DFT results

| Compound | Symmetry | System | Functional | Remark | Result |
|---|---|---|---|---|---|
| Co5Ni2Pt3 | P2/m, #10 | - | DFT (LDA) | doubtful | formation energy -0.01 eV/atom |
| ScCl3 (scandium(III) chloride) | - | freestanding sheet | revPBE | - | ionization potential 8.08 eV |
| Al3Ga3N5P | P3m1, #156 | - | HSE03 | - | theoretical band gap 0.00 eV |
| CoFeNiPt | Pmmm, #47 | - | PET-OMat-S (machine-learned potential) | - | formation energy -0.15 eV/atom |